Calculated properties

Compound, Symmetry, System, Method, "Seebeck coefficient (1e+18 cm⁻³ doping, 600 K) [uV/K]", "Seebeck coefficient (1e+19 cm⁻³ doping, 600 K) [uV/K]", "Seebeck coefficient (1e+20 cm⁻³ doping, 600 K) [uV/K]", "Seebeck coefficient (1e+21 cm⁻³ doping, 600 K) [uV/K]"
Ag3AsS3, R3c, electron carriers, r²SCAN+SOC, -642, -444, -255, -95
Cs2Au2SnS4, Fddd, holes, r²SCAN+SOC, 739, 541, 343, 146
α-CsHF2, -, holes, r²SCAN+SOC, 839, 640, 443, 254
C4H5AgN2, P21/c, electrons, r²SCAN+SOC, -755, -557, -359, -161